DFT results

Formula; Case; Method; Remark; ⁶⁷Zn quadrupole coupling C_Q (eQV_zz/h) [MHz]
amorphous Ga-Zn oxide (Ga:Zn = 5:1); "Zn atom (bonded to 4 O; 3.69 Å from the defect) at an O vacancy (charge +2; the missing O was bonded to 2 Ga and 1 Zn; nearest metals Ga at 2.0 Å, Ga at 2.1 Å, Zn at 2.5 Å, Ga at 3.6 Å and Zn at 3.7 Å)"; HSE06 on r²SCAN geometries; "such values missed their lab check; a learned potential made the glass"; 45.6